Calculated properties

Compound & Case & Theory & Remark & log10 of the uptake selectivity for W(110) over Si3N4 (ratio of rates) at 150 °C & log10 of the uptake selectivity for W(110) over Si3N4 (ratio of rates) at 250 °C & log10 of the uptake selectivity for W(110) over Si3N4 (ratio of rates) at 350 °C \\
\hline
clean W(110) vs. a-Si3N4 bearing 4.3 NH2/nm² and 4.3 NH/nm² & initial uptake of methoxo(methyl)bis(methylcyclopentadienyl)hafnium after the inhibitor butanal (100 Pa; a layer with a one-molecule gap in each cell wherever it stays), precursor pressure of 10 Pa & transition-state theory on rev-vdW-DF2//r2SCAN+rVV10 (no better than guessing on published processes) & this method missed its lab check on sticking probabilities; first steps on ideal surfaces, not a film's selectivity; one patch of a glass that a learned potential made; the slab has a lower form; this approach missed its lab check on selectivity; uptake on W(110) may be too high & 0.4 & 0.5 & 0.6 \\